DFT results

We ran PBE+D3 on a neutral Si-on-Ge antisite in GeSi2N4 [Cc] (28-atom cell, from the pure elements) (remark: doubtful: it includes the strain energy of another functional's geometry) and found that its formation energy E_f is -2.61 eV.

When a neutral Sn-site vacancy (VSn) (next to 4 Sn) in ordered Sn0.375Ge0.625 [P3m1] (32-atom supercell, Sn-rich conditions) is calculated with PET-MAD-S 1.6 (machine-learned potential), the formation energy E_f is 0.73 eV.